DFT results

r²SCAN+rVV10 run on a free-standing (101) film of 8 cation layers cut from polar orthorhombic (Pca21) HfO2, polar axis c, with 1 × (OH⁻ added on the positive face and H⁺ added on the negative face) per 36 Å² cell (remark: not checked against measurements) finished: separation of cation layers 1 and 2 (layer 1 at the face with positive polarization charge) = 1.639 Å, separation of cation layers 2 and 3 (layer 1 at the face with positive polarization charge) = 1.837 Å, separation of cation layers 3 and 4 (layer 1 at the face with positive polarization charge) = 1.816 Å, separation of cation layers 4 and 5 (layer 1 at the face with positive polarization charge) = 1.820 Å, separation of cation layers 5 and 6 (layer 1 at the face with positive polarization charge) = 1.781 Å, separation of cation layers 6 and 7 (layer 1 at the face with positive polarization charge) = 1.912 Å
r²SCAN+rVV10 run on slab model of the monoclinic ZrO₂ (-111) surface (P21/c, free-standing, 5 cation layers), at +1.5% biaxial strain, bare (remark: not checked against measurements) finished: cation sublattice layer spacing L1–L2 (L1 at the surface, both faces averaged) = 3.143 Å, cation sublattice layer spacing L2–L3 (L1 at the surface, both faces averaged) = 3.132 Å